With r2SCAN, we obtain for trigonal Mn4Fe2Ga3 (#164) a shear modulus of elasticity of 43 GPa and a modulus of elasticity in tension of 113 GPa.

Calculations on rhombohedral ordered Mg0.75Zn0.25O (#166) with G0W0 with spin-orbit coupling yield a computed VBM–CBM gap of 6.21 eV.

Calculations on rhombohedral ScZr4S8 (#166) with r2SCAN yield a formation energy from the elements of -1.91 eV atom⁻¹.

Calculations on the (021) surface of Ba2MgP2 (Cmc21) with r2SCAN+rVV10 (remark: may be polar) yield a specific surface energy of 0.79 J/m2.

With G0W0 with the Bethe-Salpeter equation (from r2SCAN), we obtain for rhombohedral Mg3TeO6 (#148) (remark: estimated for the indirect exciton, with the direct one at 5.75 eV) a computed Eg^opt (G0W0+BSE) of 5.51 eV.

Calculations on monoclinic Rb2TiSi6O15 (#9) with r2SCAN yield a bulk modulus of 41 GPa.

With the study of a defect (r2SCAN+rVV10, against HSE06's band edges), we obtain for Na_Ca in anti-K2NiF4-type Ca4Bi2O a defect formation energy (DFE) with EF at the center of the band gap, under defect-favoring growth conditions of -0.14 eV and a formation energy of the defect on its preferred site (Fermi level at midgap, most favourable chemical potentials) of -0.14 eV.

With a search for surface states (r2SCAN+rVV10), we obtain for monoclinic Cu2SiTe3 (#9) (remark: may differ on a face or cut of like energy; a narrow gap among heavy atoms, without spin-orbit coupling) a computed part of the energy gap Eg taken up by surface states of 0.40 eV.

Calculations on the (30-2) surface of Pd4AuB (C2/m) with r2SCAN yield a specific surface energy of 1.51 J/m2.

With r2SCAN, we obtain for orthorhombic Ca2ZnN (#63) a shear modulus of elasticity of 19 GPa and a modulus of elasticity in tension of 49 GPa.

Calculations on monoclinic Pb2GeS4 (#14) with r2SCAN yield a net spin moment of 0.00 μB per atom.

With HSE06, we obtain for monoclinic SrLaFeSnO6 (#7) a computed VBM–CBM gap of 3.80 eV.

Calculations on triclinic Mg15PdHf8O32 (#1) with r2SCAN yield a formation energy from the elements of -3.13 eV atom⁻¹.

With r2SCAN, we obtain for monoclinic Sr5Ti2N6 (#15) a mass density of 4.27 g cm⁻³, a formation energy ΔEcp relative to the most competing phases of 35 meV atom⁻¹ and an energy of cohesion of 4.89 eV atom⁻¹.

With the study of adsorption in HSE06 (starting from r2SCAN's structures), we obtain for a (010)-oriented surface of orthorhombic NbMoB3 (#63) an energy of adsorption of CO from the Heyd–Scuseria–Ernzerhof (HSE06) functional of -2.09 eV.

Calculations on a (211)-oriented surface of CsCl-type LaZn with r2SCAN (remark: on (211), with the saddle 0.24 eV below the gas) yield a r²SCAN barrier height Eb for dissociative chemisorption of gaseous NH3 of 0.00 eV.

Calculations on a (001)-oriented surface of stannite Cu2ZnSnS4 with r2SCAN+rVV10 yield a semilocal EA of 4.52 eV and an ionization potential (semilocal DFT) of 4.87 eV. Experimentally, Cu2ZnSnS4 (I-4) has an ionisation energy of 5.28 eV (single crystal, XPS).

With r2SCAN+rVV10, we obtain for Cl_i in tetragonal AgCu2SbTe4 (#121) (remark: with the framework broken) a single-atom chlorine binding energy in the host of 0.06 eV.

With r2SCAN, we obtain for cubic La3ScO6 (#206) a V/N of 16.6 Å^3/atom.

Calculations on the (101) surface of PtSe (P42/mmc) with r2SCAN (remark: on (101), C next to Pt, O to Se) yield a r²SCAN barrier height Eb for dissociative chemisorption of gaseous CO2 of 1.643 eV, a ΔE‡_diss(CO2*, r²SCAN) of 1.92 eV, a TS energy for CO2 bond scission calculated with the r2SCAN meta-GGA of 1.64 eV and a dissociative chemisorption energy of CO2 with fragments on neighbouring sites at the r²SCAN level of 1.23 eV.

With r2SCAN, we obtain for a (010)-oriented surface of orthorhombic Dy3Sb2Se (#71) (remark: on (010), next to Dy) a ΔE‡_diss(H2*, r²SCAN) of 1.29 eV, a r²SCAN barrier height Eb for dissociative chemisorption of gaseous H2 of 1.08 eV, a dissociative chemisorption energy of H2 with fragments on neighbouring sites at the r²SCAN level of 0.54 eV and a TS energy for H2 bond scission calculated with the r2SCAN meta-GGA of 1.08 eV.

Calculations on ThTa2O7 (C2/m) with r2SCAN for the defects, against the other code's G0W0 band edges yield a p-type pinning energy E_pin(p) − E_VBM(G₀W₀) of 1.99 eV and an n-type doping limit below the G0W0 CBM of -0.48 eV.

With r2SCAN, we obtain for the (100) surface of Sc2Co5B4 (Pbam) a molecular H2 adsorption energy (DFT, r2SCAN) of -0.28 eV.

With r2SCAN, we obtain for tetragonal NiPdAl2 (#123) a V/N of 13.0 Å^3/atom.